Calculated properties

4H-SiC, magnesium-on-silicon substitution neighboring the fluorine interstitial, 4H polytype, charge 0, spin 1/2, on the quasi-cubic site of Si, about Cs symmetry, nucleus: Si with 4 C at 1.86 to 1.93 Å and 1 Mg at 2.64 Å, 1.86 Å from the atom with the most spin; r2SCAN on HSE06 geometries (remark: the isotropic part lacks core polarization); isotropic ²⁹Si hyperfine parameter A_iso: 26.3 MHz; anisotropic ²⁹Si hyperfine constant b (A∥ = a + 2b): -1.13 MHz
Si-O bond cleavage of Si(OH)2F-OH by aqueous HF together with H3PO4, 3 extra explicit H2O, [preassociated etchant] = 1 M, associative mechanism; PBE0-D3(BJ)/SMD//B3LYP-D4 (remark: this method missed its lab check); Gibbs energy change ΔG for forming the prereaction complex from the separated reactants at 25 °C: 16.9 kJ/mol; G(TS1) − G(separated reactants) for Si–F bond formation with H transfer at 25 °C: 41.2 kJ/mol; ΔG of the first intermediate (adduct) vs. separated reactants at 25 °C: 11.2 kJ/mol; relative free energy at 25 °C of the adduct formed as the second intermediate, with the sum of the isolated reactants set to zero: 25.0 kJ/mol; ΔG(INT3, adduct) vs. separated reactants at 25 °C: 15.7 kJ/mol; Gibbs energy ΔG of the Si–O bond-breaking transition state TS3 at 25 °C referenced to infinitely separated reactants: 27.8 kJ/mol
substitutional tungsten (W_Ga) with additional hydrogen near the a-SiO2/a-InGaZnO4 heterointerface, a-InGaZnO4 side of interface 1, d = 0.3 Å; hybrid DFT (HSE06) (remark: one site in one model; one charge is only metastable; the glass itself may hold the carrier; the passivant doesn't stay bonded at the defect; includes a wider rearrangement of the stack; its depth differs with its charge; not checked against measurements); thermodynamic transition level ε(+2/+1) relative to the valence band maximum of amorphous InGaZnO4: 3.60 eV; thermodynamic transition level ε(+2/0) relative to the valence band maximum of amorphous InGaZnO4: 3.57 eV
the gas-phase protolysis Nb(CH3)3Cl2 + HCOOH → Nb(HCOO)(CH3)3Cl + HCl; ωB97X-D3(BJ); ΔS of reaction at 1 bar and 298 K: -34.2 J/(mol K); zero-point energy correction to the reaction enthalpy: -7.7 kJ/mol
Si2H6 adsorbed on Si-terminated CoSi2(111) precovered with 3.4 acac per nm², 1.49 nm² cell, acac: acetylacetonate; RPBE//rev-vdW-DF2 (remark: the same calculation in rev-vdW-DF2 missed its lab check on clean surfaces; the layer has a lower arrangement that the search missed); adsorption energy ΔE_ads (exothermic negative): 0.16 eV
reaction CN* → C* + N* on Ru/Si-terminated CsCl-type RuSi(110) precovered with 14.4 Si per nm², surface cell area 0.97 nm²; rev-vdW-DF2 (remark: this method missed its lab check on clean surfaces' barriers; the surface itself rearranges; only an estimate, as no saddle converged); activation energy of the reverse reaction from the separately adsorbed products: 2.74 eV; difference in gas-referenced transition-state energy between the covered and clean surfaces (covered − clean): -0.77 eV
gas-phase reaction Ru(acac)2(CO) + C6H5OH → RuH(OC6H5)(acac)2(CO), second reactant: a molecular model of a phenolic hydroxyl; surface modeled: an oxidised carbon mask, or a resist; acac: acetylacetonate; transition-state theory with Eckart tunneling on ωB97M-V//ωB97X-D3(BJ) (remark: not checked against measurements; in ωB97M-V at 300 °C it's limited by the product's own Gibbs energy, so only an upper bound; a species has a lower, rearranged form; needs a change of spin, so may be far slower; a path in another spin may be far faster; the path may end in a higher isomer of the product; a species is a high-lying triplet, not what would really form); log₁₀ reaction probability per collision (100 °C, singlet surface, high-pressure limit): -29.9; log₁₀ reaction probability per collision (200 °C, singlet surface, high-pressure limit): -24.6; log₁₀ reaction probability per collision (300 °C, singlet surface, high-pressure limit): -21.1; log₁₀ reaction probability per collision (400 °C, singlet surface, high-pressure limit): -18.6
β-Si3N4(0001) (NH2: 6.0 nm⁻², NH: 6.0 nm⁻²), band of the umbrella of CH3 bonded to C (one mode per cell) at the reacting site after the step N-H* + Ru(EtCp)(dmpd) → N-Ru(EtCp)* + Hdmpd (dmpd = 2,4-dimethylpentadienyl), cell area 1.5 nm²; r2SCAN+rVV10 (remark: not checked against measurements; the product may have lower forms); per-cell infrared absorption intensity for light polarized normal to the surface: 1.9 km/mol
scission of surface-bound CH3OH into surface-bound CH3 and OH on Ru(10-15) predosed with O to 8.9 atoms/nm², surface cell area 1.35 nm²; rev-vdW-DF2 (remark: this method missed its lab check on clean surfaces' barriers; the search may have missed a lower arrangement of the layer); energy barrier for the surface reaction from the adsorbed initial state: 1.78 eV; apparent activation barrier, referenced to the gas-phase reactant: 0.67 eV; difference in gas-referenced transition-state energy between the covered and clean surfaces (covered − clean): 0.51 eV
lithium interstitial in amorphous Hf41Si11N48, relaxed from the largest voids, site-averaged; DFT (r2SCAN) (remark: a learned potential made the glass); Bader charge of Li at its equilibrium site: 0.87 e; VB(Li), relaxed site: 3.4 Å^3; Li magnetic moment at the energy minimum: 0 Bohr magnetons; d_min(Li–X) at rest, X = any neighbouring atom: 1.99 Å
non-crystalline In–Ga–Zn oxide with [In]:[Ga]:[Zn] = 1:3:2, Zn atom (neighbours O at 1.93, 2.04, 2.04 and 2.13 Å; nearest metal In at 2.97 Å; 3.3 Å from the defect) at an O vacancy holding one H (charge 0; as H on metal; the missing O was bonded to 1 In and 2 Ga; nearest metals Ga at 1.8 Å, Ga at 2.0 Å, In at 2.4 Å, Zn at 3.3 Å and In at 3.6 Å); DFT (r2SCAN) (remark: not checked against measurements; a learned potential made the glass; the isotropic part lacks core polarization; this form is never the stable one in HSE06); A_iso(⁶⁷Zn): 30.7 MHz; ⁶⁷Zn HFC tensor principal value of least magnitude: 29.1 MHz; intermediate-magnitude principal value of the ⁶⁷Zn hyperfine tensor: 29.6 MHz; ⁶⁷Zn HFC tensor principal value of greatest magnitude: 33.3 MHz
monoclinic HfO2 (P21/c), carbon-on-oxygen substitution neighboring a tungsten-on-hafnium substitution, charge 0, on the O site with 3 Hf at 2.04 to 2.14 Å, atom: Hf with 6 O at 2.04 to 2.24 Å and 1 C at 2.20 Å, 2.2 Å from the defect; HSE06 ΔSCF on r2SCAN geometries (remark: such values missed their lab check, which had only other elements; the frozen core may make Hf's shifts 10 to 20% too large); Hf 4f XPS chemical shift relative to the defect-free host: -0.41 eV
vacuum-separated ZrO2 (001) slab containing 6 cation planes and constructed from the non-centrosymmetric orthorhombic structure (space group Pca2_1), polar axis ∥ c, HCl coverage of 1 per 27 Å² cell on each face, face signs from as-cut P; one-shot HSE06 on r2SCAN+rVV10 orbitals and geometries (remark: not checked against measurements; the film left that phase as it relaxed, and what it became depends on the search; rough, as the bare film leaves this phase); reaction energy per HCl taken up by the bare film (negative if exothermic): -1.770 eV
α-cristobalite SiO2(101) with 4.9 Q³ silanols/nm², O atom (in a molecule with no bond to the surface; bonded to C and Pd; one of 4 alike) of intact adsorbed Pd(acac)2, coverage 0.61 × 10¹⁴ cm⁻²; PBEsol ΔSCF on r2SCAN+rVV10 geometries (remark: not checked against measurements); core-level O 1s binding-energy shift (relative to O bonded to C and Pd in gaseous Pd(acac)2): 0.72 eV
C-type Y2O3, hydrogen interstitial neighboring the hydrogen interstitial, charge +1, spin 1/2, about C1 symmetry, nucleus: H with 6 O at 2.33 to 2.59 Å and 4 Y at 2.40 to 2.46 Å, part of the defect and with the most spin; hybrid DFT (HSE06) (remark: this charge is never the stable one); ¹H isotropic hyperfine coupling constant: 1097 MHz; ¹H anisotropic hyperfine constant b (A∥ = a + 2b): 0.77 MHz; site spin magnetisation (Voronoi-cell integration): 0.603 electrons; Ns↑ − Ns↓ in the atom's PAW sphere: 0.293 electrons
ferroelectric LiNbO3 (R3c), Mn on Nb's site; DD-RSH-CAM (remark: a further charge may be stable; this method missed its lab check); most positive thermodynamically stable charge state: 2 e; minimum stable charge state: -3 e
vacuum-separated HfO2 (100) slab containing 6 cation planes and constructed from the non-centrosymmetric orthorhombic structure (space group Pca2_1), P along c, 1×2 supercell, clean faces, 1 Si_Hf per 51 Å² cell, dopants in the subsurface cation layer; r2SCAN+rVV10 (remark: not checked against measurements; the doped film is only metastable); average change in bond vectors upon doping, cation layer 1 counted from the surface near the dopants: 0.36 Å; average change in bond vectors upon doping, cation layer 2 counted from the surface near the dopants: 0.53 Å; average change in bond vectors upon doping, cation layer 3 counted from the surface near the dopants: 0.24 Å; average change in bond vectors upon doping, cation layer 4 counted from the surface near the dopants: 0.12 Å; average change in bond vectors upon doping, cation layer 5 counted from the surface near the dopants: 0.07 Å; average change in bond vectors upon doping, cation layer 6 counted from the surface near the dopants: 0.04 Å
adsorbed AlCl on Al/Ru-terminated RuAl(110); detailed balance with unit sticking on RPBE//rev-vdW-DF2 (remark: the same calculation in rev-vdW-DF2 missed its lab check on binding energies); common logarithm of the desorption rate coefficient k_des in s⁻¹ at 200 °C: -11.4; common logarithm of the desorption rate coefficient k_des in s⁻¹ at 300 °C: -6.7; common logarithm of the desorption rate coefficient k_des in s⁻¹ at 400 °C: -3.4
CuAu-I ordered In0.5Ga0.5As (P-4m2), beryllium-on-gallium substitution neighboring a sulfur-on-arsenic substitution, In and Ga in alternate (001) planes (the real alloy is mostly random), charge 0, Cs symmetry, local vibrational mode: the highest of 3; DFT (r2SCAN); mode kinetic energy fraction on the defect Be: 0.93; proportion of the vibrational mode's kinetic energy carried by an As neighbour 2.33 Å away from the Be of the defect (greater share of 2 such neighbours): 0.03; KE(As)/KE(mode) for As at 2.33 Å from defect Be (lower ratio of 2 such atoms): 0.03; vibration angle of the defect's Be atom with respect to the c-axis: 90 °
O2_i molecule in a-In-Ga-Zn-O at an In:Ga:Zn atomic ratio of 1:1:2, relative to O2 gas with EF at the conduction band minimum, for a void-adjacent site whose q = 0 configuration is triplet O2 with neither O metal-bound; HISS (remark: a learned potential made the glass; not checked against measurements, and a related check on crystals missed; without dispersion; one site in one model); defect formation energy, q = 0: 1.04 eV
reaction HfCp2Cl2(g) + SiH4(g) → HfSi(s) + 2 CpH(g) + 2 HCl(g); optB88-vdW//rev-vdW-DF2 (remark: this method missed its lab check, putting depositions too far uphill); E_elec(products) − E_elec(reactants): 3.81 eV; reaction free energy ΔG(T = 200 °C, pi = 1 bar for each gas): 2.41 eV; reaction free energy ΔG(T = 300 °C, pi = 1 bar for each gas): 2.11 eV; reaction free energy ΔG(T = 400 °C, pi = 1 bar for each gas): 1.83 eV
elementary step SiCl2F2* → SiClF2* + Cl* at the Si/Ti-terminated (0001) surface of Ti5Si3; RPBE//rev-vdW-DF2 (remark: the program warned about an electronic state; the barrier may be too low, as DFT didn't follow the whole path; it probably has a faster way to split); energy barrier for the surface reaction from the adsorbed initial state: 0.14 eV; apparent activation barrier, referenced to the gas-phase reactant: -0.82 eV
titanium interstitial in amorphous Ni50Ta50, relaxed from the largest voids, site-averaged; PBEsol on r2SCAN geometries (remark: the same calculation in r2SCAN missed its lab check; a learned potential made the glass; single hops understate the barrier to diffusion); single-hop diffusion barrier, easiest hop: 1.53 eV
tetragonal SrTiO3 (I4/mcm), chromium-on-titanium substitution, charge 0, spin 1, about C1 symmetry, nucleus: O with 1 Ti at 1.90 Å, 1 Cr at 1.99 Å and 3 Sr at 2.68 to 2.77 Å, 1.99 Å from the atom with the most spin; r2SCAN on HSE06 geometries (remark: some of the distortion may be the host's own); ¹⁷O quadrupolar coupling constant CQ: -2.23 MHz; site spin magnetisation (Voronoi-cell integration): 0.001 electrons